First-principles data

r2SCAN+rVV10 with HSE06 band edges gives cubic ZnGa₂O₄(100) with a tetragonal MnPt(001) overlayer (remark: this method failed a lab check: a barrier's change between two metals on one substrate) a ΦBn of 1.02 eV and a ΦBp of 3.40 eV.
a learned potential, on a structure that it relaxed and DFT didn't predicts that Mg₃WO₆ [No. 14] (partner: Ag(111), face: (0 0 1)) has an adhesion work with the silver (111) surface predicted by a machine-learned interatomic potential on its own optimized geometry, without DFT optimization of 0.53 J/m², a MLIP wetting ratio with Ag(111) (MLIP-relaxed structure, no DFT relaxation) of 0.22 and a γ_int with Ag(111) (MLIP energy and relaxation, not DFT-relaxed) of 2.07 J/m².
r2SCAN+rVV10 with HSE06 band edges gives Pm-3m VRh3(100) on Pnma Sb2S3(100) (remark: this method failed a lab check: a barrier's change between two metals on one substrate) a ΦBn of 1.43 eV and a ΦBp of 0.353 eV.
r2SCAN+rVV10 predicts that hexagonal Re(101̄0) grown on rhombohedral CuAlO₂(011̄2) (remark: this method failed a lab check: work of separation) has an interface separation energy of 1.88 J/m².
r2SCAN+rVV10 gives Fm-3m Pt(111) on I-42d SiO2(101) a minimum distance across the interface d_min of 2.12 angstrom.
r2SCAN+rVV10 predicts that monoclinic Ba₂Bi₂O₅(100) grown on orthorhombic AlGaN₂(110) [wurtzite (10-10)] has an interface separation energy of 1.26 J/m², a minimum distance across the interface d_min of 1.77 angstrom and an interface dipole potential of -1.26 eV.
r2SCAN+rVV10 predicts that trigonal Pd₃P₂S₈(0001) grown on rhombohedral SnSb₂Te₄(0001) has an interface separation energy of 0.0999 J/m², a minimum distance across the interface d_min of 3.31 angstrom and an interface dipole potential of 0.0777 eV.
r2SCAN+rVV10 with HSE06 band edges gives the monoclinic LiTa₃O₈(010)/hexagonal AlN(101̄0) heterojunction a barrier height for holes going from LiTa₃O₈ to AlN of -2.26 eV and a barrier height for electrons going from AlN to LiTa₃O₈ of -3.00 eV.
r2SCAN+rVV10 gives cubic Cu(111) grown on rhombohedral As(0001) an interface separation energy of 1.38 J/m², a minimum distance across the interface d_min of 2.34 angstrom and a contact potential difference of 0.525 eV.
r2SCAN+rVV10 predicts that cubic Ta(110) grown on cubic Cs(110), fit 2 has an interface separation energy of 1.04 J/m², a minimum distance across the interface d_min of 3.56 angstrom and a contact potential difference of 2.95 eV.
r2SCAN+rVV10 gives rhombohedral KNO₃(112̄0) grown on orthorhombic Ba₂ZnSb₂(010) an interface separation energy of 0.447 J/m², a minimum distance across the interface d_min of 2.77 angstrom and an interface dipole potential of 0.0703 eV.
r2SCAN+rVV10 gives P-3m1 Rb2PtC2(10-10) on R3m Sb2TeSe2(0001) an interface separation energy of 0.356 J/m² and a minimum distance across the interface d_min of 3.65 angstrom.